GGA-PBEsol gives Hf3ZrTi2Au3Cu3 [Cmm2] (+2.4% uniaxial strain along [001]) a density of states within about 0.4 eV of the Fermi energy of 0.543 states/eV per atom, an elastic strain energy of 3.306 meV atom⁻¹ and a stress along the uniaxial loading direction (positive for tension) of 2.545 GPa.
r2SCAN+D3(BJ) predicts that SbN2SeS [C2/m] has a density of states within about 0.4 eV of the Fermi energy of 0.324 states/eV per atom, a maximum zone-centre phonon frequency ω_max of the modelled cell of 2408 cm^-1 and an E_mix (ref. SbN₂Se₂ and SbN₂S₂, both C2/m) of 0.633 meV atom⁻¹.
GGA-PBEsol gives Ta6CN5 [R32] a density of states within about 0.4 eV of the Fermi energy of 0.314 states/eV per atom, a modulus of rigidity (Hill average) of 238.7 GPa, an E_VRH of 583.8 GPa, an elastic modulus C11 of 638.2 GPa, an elastic modulus C12 of 227.6 GPa and an elastic modulus C13 of 146.7 GPa.
r²SCAN predicts that Sc₄YLa₃Sb₄ [I4mm] (sheared by +3.6% between the [001] and [100] axes) has a density of states within about 0.4 eV of the Fermi energy of 0.974 states/eV per atom, an elastic strain energy of 3.757 meV atom⁻¹ and a shear stress of 1.180 GPa.
optB88-vdW gives Nb6CN5 [P-6m2] a density of states within about 0.4 eV of the Fermi energy of 0.304 states/eV per atom.
optPBE-vdW gives Al₆Ni₄NbTa [I4/mmm] a density of states within about 0.4 eV of the Fermi energy of 0.436 states/eV per atom.
N12 gives Zn₂PdTi [Imm2] a density of states within about 0.4 eV of the Fermi energy of 0.519 states/eV per atom.
HSE gives Zn₃Rh₆Nb₂Hf [Immm] a density of states within about 0.4 eV of the Fermi energy of 0.432 states/eV per atom.
TM predicts that CoMn₃ [Pm3̄m] (remark: doubtful) has a density of states within about 0.4 eV of the Fermi energy of 1.367 states/eV per atom.
DFT-LDA predicts that Mn2NiPt9 [P-3m1] has a density of states within about 0.4 eV of the Fermi energy of 1.172 states/eV per atom, a spin polarisation in the vicinity of the Fermi level of 8.03 % and a maximum local spin moment of 3.492 μ_B.
DFT-LDA predicts that Ge₄Te₄SSe₃ [Cm] has a density of states within about 0.4 eV of the Fermi energy of 0.437 states/eV per atom.
HSE predicts that Tl₄SiGe₃P₄ [Cm] has a density of states within about 0.4 eV of the Fermi energy of 0.028 states/eV per atom.